Computed values

a free-standing (101) slab of polar orthorhombic (Pca21) ZrO$_2$ with 8 cation layers (c as polar axis, both surfaces F-substituted, each with 1 × (2 F for one O) per 37 Å², P+ and P− faces as cut) was studied in r2SCAN+rVV10 (remark: not checked against measurements; the film left that phase as it relaxed, and what it became depends on the search; the bare film is only metastable), where its energy of the exchange reaction between the bare film and HF, evolving H$_2$O, per O replaced by 2 F (negative if exothermic) equals -3.746 eV.